{"compound": "AlSc2N3", "space_group": "Immm, No. 71", "method": "DFT-r2SCAN", "calculated electronic band gap [eV]": 0.92}
{"compound": "cubic strontium titanate", "space_group": "Pm-3m, No. 221", "measured": "band gap 3.2 eV (298 K)", "method": "DFT-PBE", "calculated electronic band gap [eV]": 1.93}
{"compound": "InGaAlSb3", "space_group": "Cm, No. 8", "method": "HSE06@PBE", "calculated electronic band gap [eV]": 0.85}
{"compound": "Ge3N4 (germanium nitride)", "space_group": "I-43d, No. 220", "method": "DFT-PBE", "calculated electronic band gap [eV]": 1.95}
{"compound": "InLiO", "space_group": "P-42m, No. 111", "method": "DFT-HSE06", "calculated electronic band gap [eV]": 0.00}
{"compound": "Co3NiSi8", "space_group": "Pm-3m, No. 221", "system": "under 12 GPa pressure", "method": "DFT-PBEsol", "calculated electronic band gap [eV]": 0.00}
{"compound": "BiSbSe2Te", "space_group": "P2/m, No. 10", "measured": "BiSbSe2Te (phase not stated): band gap 0.3 eV (single crystal, approximate, bulk gap of topological insulator)", "method": "GW (G₀W₀@PBE)", "calculated electronic band gap [eV]": 0.52}
{"compound": "zinc-blende ZnS", "space_group": "F-43m", "system": "+2% uniaxial strain along [111], other dimensions held", "measured": "unstrained ZnS (β, F-43m): band gap 3.6 eV (0 K)", "method": "GW (G₀W₀@PBE)", "calculated electronic band gap [eV]": 3.20}